Calculated properties

compound & symmetry & case & functional & remark & electron affinity (EA) [eV] & observed \\
\hline
ordered AlAs$_{0.4}$Sb$_{0.6}$ & I-4m2, #119 & (100) face, 4.2 Å film & HSE06 & - & 3.56 & - \\
muriate of potash & - & (110)-oriented film, about 9 Å thick, with Cs for the outermost K & r2SCAN & - & 0.41 & - \\
tetragonal lead tungsten oxide & - & (001) face, 6.0 Å film & PBE0@PBE & - & 2.57 & - \\
GaAlN2 & R3m & (11-20) surface, 6.3 Å film & LDA & - & 4.02 & - \\
Bi$_{3}$SbSe$_{2}$Te$_{4}$ & - & neutral tellurium vacancy defect ($\mathrm{Vac_{Te}}$) (next to 1 Bi and 2 Sb) in a sheet, 20-atom cell & HSE06@PBE & doubtful & 4.59 & - \\
MoSTe & - & sheet & PBEsol & doubtful & 4.75 & - \\
Mg$_{3}$ICl$_{5}$ & P31m, #157 & ultrathin sheet, 2 layers & optB88-vdW & doubtful & 2.79 & - \\
ordered GeS$_{0.2}$Te$_{0.8}$ & Cm, #8 & (010) face, 6.2 Å film & PBE & - & 4.27 & - \\
indium mononitride & - & (10-10) face, 9.3 Å film & PBE & - & 4.77 & InN (P63mc): electron affinity = 5.8 eV (approximate) \\
ordered In$_{0.5}$Ga$_{0.5}$S & R3m, #160 & ultrathin sheet, 1 layer & LDA & doubtful & 4.76 & - \\
barium tin tetrafluoride & - & neutral tin vacancy defect ($\mathrm{Vac_{Sn}}$) in a sheet, 24-atom cell & PBE+D3 & doubtful & 4.55 & - \\
ordered PbS$_{0.5}$Se$_{0.5}$ & C2/m, #12 & (010) face, 8.4 Å film & HSE06@PBE & - & 3.30 & - \\
yttrium monoaluminate & R-3c, #167 & (11-20) face, 10.6 Å film & WC & - & 2.42 & - \\
Mo2SSe3 & C2/m & sheet, 2 layers & PBE+D3(BJ) & - & 3.84 & - \\
Hf$_{3}$SiO$_{8}$ & Cmmm, #65 & (010) face, 9.9 Å film & PBE & - & 4.90 & - \\
rutile GeO2 & P42/mnm & (100) surface, 13.3 Å film & PBE+D3 & - & 6.42 & - \\